r²SCAN+rVV10 run on C13H13ClN4O6 in No. 2 finished: atomic volume = 9.7 Å³/atom
r2SCAN meta-GGA run on Cu5ZnIn2 in No. 123 finished: atomic volume = 14.1 Å³/atom
r²SCAN+U run on Li2CdMnF6 in No. 146 finished: atomic volume = 11.3 Å³/atom
r2SCAN meta-GGA run on LaNiGa3 in No. 119 finished: atomic volume = 18.6 Å³/atom
r2SCAN meta-GGA run on Sc2Mg2PtAuZn2 in No. 115 finished: atomic volume = 17.4 Å³/atom
r2SCAN meta-GGA run on Ti2FeAu in No. 123 finished: atomic volume = 15.3 Å³/atom
r2SCAN meta-GGA run on BaPdPtIn5 in No. 44 finished: atomic volume = 24.5 Å³/atom
r2SCAN meta-GGA run on KBa3TaO6 in No. 167 finished: atomic volume = 17.4 Å³/atom
r2SCAN meta-GGA run on La2ZnGa2 in No. 12 finished: atomic volume = 24.6 Å³/atom
r2SCAN meta-GGA run on TlZnSbF6 in P3 finished: atomic volume = 17.2 Å³/atom
r2SCAN meta-GGA run on Mn2Pd8As in No. 123 finished: atomic volume = 15.3 Å³/atom
r²SCAN+rVV10 run on C19H16O2 in No. 2 finished: atomic volume = 9.2 Å³/atom
r2SCAN meta-GGA run on Y2RhAl8 in P4/mmm finished: atomic volume = 18.4 Å³/atom
r2SCAN meta-GGA run on RhPd8Zn2 in C2/m finished: atomic volume = 14.5 Å³/atom
r2SCAN meta-GGA run on Hf3AgC in Cmcm finished: atomic volume = 17.5 Å³/atom
r2SCAN meta-GGA run on Mg2TcO4 in No. 44 finished: atomic volume = 10.9 Å³/atom
r²SCAN+rVV10 run on Cs3TbTm2Se6 in No. 12 finished: atomic volume = 31.3 Å³/atom
r2SCAN meta-GGA run on SrRh6SiBi3 in P-6m2 finished: atomic volume = 18.5 Å³/atom
r2SCAN meta-GGA run on Ba5Mg2Zn in Pbam finished: atomic volume = 44.7 Å³/atom
r2SCAN meta-GGA run on Y3Al2Sn2 in No. 71 finished: atomic volume = 25.4 Å³/atom
r2SCAN meta-GGA run on Y4AgC2 in Cmcm finished: atomic volume = 21.2 Å³/atom
r2SCAN meta-GGA run on ScMn10Si2 in No. 63 finished: atomic volume = 14.1 Å³/atom
r2SCAN meta-GGA run on Zr3NbCo8 in No. 160 finished: atomic volume = 13.7 Å³/atom
r2SCAN meta-GGA run on YRu2B2 in No. 139 finished: atomic volume = 14.7 Å³/atom